Crystal; Space group; Method; Result
H₇Mg₂NaRu; #194; r²SCAN shifted to the HSE06 gap; "threshold energy for direct absorption of 1 per micrometer 4.80 eV; calculated offset of the absorption onset above the band gap 0.27 eV; threshold energy for direct absorption of 10 per micrometer 5.83 eV; α_dir(589 nm) 0.00 per μm; maximum theoretical PV efficiency for a 0.5-micrometer-thick absorber (direct absorption only) 0.0 %"
AgSiYb; #189; r2SCAN meta-GGA; "real part of the dielectric constant at a wavelength of 633 nm 6.0; imaginary dielectric function ε2(633 nm) 13"
C5H5N5O5; C2/c; r²SCAN+rVV10; "per-atom electron population of the occupied C(2p) states 2.4; centroid of the occupied C 2p PDOS (E_VBM = 0) -6.34 eV; per-atom electron population of the occupied H(1s) states 0.5; centroid of the occupied H 1s PDOS (E_VBM = 0) -8.01 eV; per-atom electron population of the occupied O(2p) states 4.4; centroid of the occupied O 2p PDOS (E_VBM = 0) -3.82 eV"
FeRh6Pd; P4/mmm; r2SCAN meta-GGA; "mean Bader atomic volume of iron 9.8 Å³; mean Bader atomic volume of rhodium 14.4 Å³; mean Bader atomic volume of palladium 13.9 Å³"